DFT results

cubic copper (Fm-3m), tensile axis ∥ [210], all other σ_ij = 0
functional: RPBE
remark: the same calculation in r2SCAN missed its lab check
tensile σ_ideal (first true-stress peak): 4.94 GPa

InP (F-43m), under a constant hydrostatic pressure of 4 GPa, in tension along [111], other stresses relaxed, stress and strain counted from the hydrostatic state
functional: GGA-PBEsol
remark: not checked against measurements; in r2SCAN an instability sets in before the peak
tensile σ_ideal (first true-stress peak): 17.6 GPa
engineering strain corresponding to the ideal tensile strength: 21.5 %

GaAs (F-43m), ordered alloy with Si on 1 of 8 Ga sites, neutral Ga7SiAs8 cell of symmetry F-43m, in tension along [111], other stresses relaxed
functional: RPBE
remark: not checked against measurements; earlier instabilities weren't tested
tensile σ_ideal (first true-stress peak): 8.74 GPa
engineering strain corresponding to the ideal tensile strength: 15 %
change in ideal tensile strength relative to the pure host: -8.7 %

AlN (P63mc), ordered alloy with Y on 1 of 4 Al sites, wurtzite structure, neutral Al3YN4 cell of symmetry P3m1, Y fills whole (0001) planes, in tension along [0001], other stresses relaxed
functional: RPBE
remark: not checked against measurements; earlier instabilities weren't tested
tensile σ_ideal (first true-stress peak): 26.1 GPa
engineering strain corresponding to the ideal tensile strength: 13.8 %
change in ideal tensile strength relative to the pure host: -26.5 %

gallium mononitride (P63mc), ordered alloy with scandium at a site fraction x = 1/6 on the gallium sublattice, wurtzite-type, uncharged Ga5ScN6 cell in space group P31m, [0001] tensile loading with all other stresses relaxed to zero
functional: r²SCAN
remark: not checked against measurements; earlier instabilities weren't tested
tensile σ_ideal (first true-stress peak): 29.8 GPa
engineering strain corresponding to the ideal tensile strength: 13.9 %
change in ideal tensile strength relative to the pure host: -13.9 %

cubic wolfram (Im-3m), tensile axis ∥ [211], all other σ_ij = 0
functional: RPBE
remark: the same calculation in r2SCAN missed its lab check
tensile σ_ideal (first true-stress peak): 28.4 GPa

elemental silicon (Fd-3m), ordered alloy with arsenic at a site fraction x = 1/32 on the silicon sublattice, electrically neutral I-43m cell of Si31As, tensile test along [111], fully relaxed apart from the imposed strain
functional: RPBE
remark: not checked against measurements; earlier instabilities weren't tested
tensile σ_ideal (first true-stress peak): 16.1 GPa
engineering strain corresponding to the ideal tensile strength: 17.5 %
change in ideal tensile strength relative to the pure host: -12.1 %

Pb substituting for Al at the Σ5 (210)[001] symmetric tilt grain boundary in fcc Al, one Pb atom per 0.18 nm² of boundary, pulled along its normal at 0 K with the lateral lattice held, 32-site bicrystal 4.0 Å across at its narrowest with boundaries 15 Å apart
functional: RPBE
remark: not checked against measurements; usually a few % past an instability
ideal tensile strength (maximum normal stress): 4.4 GPa